| Crystal | Symmetry | Case | Functional | Remark | Net p spin on the atom (in its PAW sphere) [electrons] |
|---|---|---|---|---|---|
| monoclinic HfO2 | P21/c | Sc on Hf's site, charge 0, spin 1/2, about C1 symmetry, nucleus: O with 2 Hf at 2.02 to 2.03 Å and 1 Sc at 2.14 Å, 2.75 Å from the atom with the most spin | HSE06 | a lower, rearranged state exists | 0.026 |
| alpha-quartz SiO2 | P3221 | B on Si's site, charge +1, spin 1, about C2 symmetry, nucleus: O with 2 Si at 1.59 to 1.63 Å, 2.61 Å from the atom with the most spin, mean of 2 alike | HSE06 | a lower, rearranged state exists; HSE06, which gave the structure, may spread the hole too far | 0.045 |